Calculated properties

At the r2SCAN+rVV10 level, Mg2MnN2 in No. 139 shows a density of 2.70 g/cm³, an energy above competing phases of 219 meV/atom and a cohesive energy of 3.97 eV/atom.
According to r2SCAN+U, Cs2CoO3 in No. 24 has a density of 3.95 g/cm³.
At the r2SCAN+rVV10 level, HgTlSi5As3 in P3m1 shows a density of 5.36 g/cm³, an energy above competing phases of 92 meV/atom, a cohesive energy of 3.62 eV/atom and a states at Fermi level of 0.11 per eV per atom.
At the r2SCAN+rVV10 level, PbUBr in No. 129 shows a density of 10.06 g/cm³, an energy above competing phases of 204 meV/atom, a cohesive energy of 4.17 eV/atom and a states at Fermi level of 0.31 per eV per atom.